Calculated properties

## surface-fluorinated (-111)-oriented monoclinic HfO2 (fluorine areal density 18.3 nm⁻²), surface Hf atom (bonded to 4 F and 4 O; 2.2 Å below the adsorbate-free surface's top heavy atom) beside intact adsorbed SiH3(NiPr2), adsorption density 0.76 nm⁻²
r2SCAN on r2SCAN+rVV10 geometries results
remark: the surface is metastable, as it has a lower form; a bond of the surface opens; less sure, as electrons probably drifted into a level that the hole pulls down
final-state partial charge on Hf from Bader analysis, including the charge of the core hole: 2.80 e